Calculated properties

When CeP4Sr2Th in P2/m is calculated with r²SCAN+rVV10, the nearest neighbours (Ce–P) is 2.87 Å, the nearest neighbours (Th–P) is 2.91 Å and the nearest neighbours (Sr–P) is 3.10 Å.

When Cu3IrNi12 in P4/mmm is calculated with r2SCAN, the nearest neighbours (Ni–Cu) is 2.46 Å, the nearest neighbours (Ni–Ni) is 2.47 Å and the nearest neighbours (Ni–Ir) is 2.50 Å.

When NaAcSiSe4 in P21/m is calculated with r²SCAN+rVV10, the nearest neighbours (Si–Se) is 2.23 Å, the nearest neighbours (Na–Se) is 3.07 Å and the nearest neighbours (Ac–Se) is 3.08 Å.

We ran r²SCAN+rVV10 on AlInSe2 in C2/m and found that its nearest neighbours (Al–Se) is 2.37 Å and its nearest neighbours (In–Se) is 2.84 Å.

When ScZnZr in Cmcm is calculated with r2SCAN, the nearest neighbours (Zn–Zn) is 2.61 Å, the nearest neighbours (Sc–Zn) is 2.92 Å and the nearest neighbours (Zr–Zn) is 2.93 Å.

We ran r2SCAN on Pt2RhZn5 in I4/mmm and found that its nearest neighbours (Pt–Zn) is 2.64 Å, its nearest neighbours (Rh–Zn) is 2.68 Å and its nearest neighbours (Zn–Zn) is 2.68 Å.

We ran r2SCAN on YPtGe in Pnma and found that its nearest neighbours (Pt–Ge) is 2.54 Å and its nearest neighbours (Y–Pt) is 3.01 Å.

We ran r2SCAN on CaMoO8Pa2 in Cmmm and found that its nearest neighbours (Mo–O) is 2.02 Å, its nearest neighbours (Pa–O) is 2.15 Å and its nearest neighbours (Ca–O) is 2.25 Å.

When Ni2RhCuN in P4/mmm is calculated with r2SCAN, the nearest neighbours (Ni–N) is 1.86 Å, the nearest neighbours (Rh–N) is 1.98 Å and the nearest neighbours (Rh–Cu) is 2.63 Å.

We ran r²SCAN+rVV10 on Cs2Pb2TeS2 in C2/m and found that its nearest neighbours (Pb–S) is 2.64 Å, its nearest neighbours (Pb–Te) is 3.12 Å and its nearest neighbours (Cs–S) is 3.65 Å.

We ran r2SCAN on BiC2SY4 in P-6m2 and found that its nearest neighbours (Y–C) is 2.49 Å, its nearest neighbours (Y–S) is 2.84 Å and its nearest neighbours (Y–Bi) is 3.34 Å.

When Li2PtI6 in R-3 is calculated with r²SCAN+rVV10, the nearest neighbours (Pt–I) is 2.70 Å and the nearest neighbours (Li–I) is 2.91 Å.